Hf5Se7Te3 (P3m1), vanadium substitutional on hafnium (site 5 of 5), 1/15 substitution by rVV10 -> energy of substitution 1.87 eV
CaFePN (P4/nmm), Cd substituting for Ca, 1 in 8 by r2SCAN+SOC (remark: doubtful: it includes the strain energy of another functional's geometry) -> energy of substitution 3.95 eV
Sn2GeSi2 (C2/m), antimony substitutional on germanium (Sb_{Ge}), 1/6 substitution by DFT-r2SCAN -> energy of substitution 0.84 eV
AgCu4Sn (F-43m), Al substituting for Sn, 1 in 4 by DFT-PBEsol -> energy of substitution -0.15 eV
K2MnCl4Br2 (I4/mmm), In substituting for Mn, 1 in 4 by r2SCAN+rVV10 -> energy of substitution 1.04 eV
Zr2TiIn (P4/mmm), niobium substitutional on zirconium (Nb_{Zr}), 1/16 substitution by DFT-r2SCAN -> energy of substitution 0.41 eV
Mo3Al2C (P4132), phosphorus substitutional on carbon (P_{C}), 1/4 substitution by MS0 (remark: doubtful: it includes the strain energy of another functional's geometry) -> energy of substitution -0.12 eV
V3C2Si (P63/mmc), arsenic substitutional on silicon (As_{Si}), 1/8 substitution by DFT (LDA) (remark: doubtful: it includes the strain energy of another functional's geometry) -> energy of substitution 0.47 eV